First-principles data

1. Ba3NiO4 (R-3c), substitutional Nb on the Ni site (Nb_Ni), on 1 of 4 sublattice sites: r²SCAN unit-cell parameter a 7.890 Å, c 16.80 Å, mean distance between the dopant and its 3 nearest neighbours 1.844 Å, volume change per atom 2.420 %